formula, space group, theory, effective mass of electrons [m₀], observed
InS, "I4/mmm, tetragonal", r2SCAN+rVV10, 0.33, "InS (orthorhombic, Pnnm): electron mass 0.4 m_e"
Pb2GeS4, "C2/c, monoclinic", r2SCAN+rVV10, 0.99, -
RbTaO3, "Pm-3m, cubic", r²SCAN, 0.46, -
LiMgAlSe3, "Cm, monoclinic", r²SCAN, 0.29, -
TlIn3Br4, "Amm2, orthorhombic", r²SCAN, 0.26, -
Mg3Ga2O6, "C2/m, monoclinic", r²SCAN, 0.34, -
LiLuS2, "R-3m, rhombohedral", r²SCAN, 0.46, -
LiSbS2, "Fdd2, orthorhombic", r²SCAN, 0.37, -
AuI, "P4_2/ncm, tetragonal", r2SCAN+rVV10, 0.48, -
SrPb3GeSe5, "Cm, monoclinic", r2SCAN+rVV10, 0.30, -
WSeS, "P-3m1, trigonal", "r2SCAN+rVV10, without spin-orbit coupling", 0.57, -
In2Se2S, "R3m, rhombohedral", r²SCAN, 0.13, -
CaSiI4, "P2_1/m, monoclinic", r2SCAN+rVV10, 0.68, -
Cs3TlCl4, R3m, r²SCAN, 1.25, -
NaLi2AgSe2, "Ibam, orthorhombic", r²SCAN, 0.42, -
GaGeTe3, "R-3, rhombohedral", r2SCAN+rVV10, 0.41, -